Simulation summary

formula  space group  system  functional  ground-state Bader charge of B [e]  B Bader charge variation ΔQ with respect to the perfect lattice [e]
BN  F-43m  Si on B's site, charge -1, atom: B with 3 N at 1.52 to 1.57 Å, 1 B at 1.80 Å and 1 Si at 2.07 Å, 2.1 Å from the defect  DFT (r2SCAN)  1.55  -0.64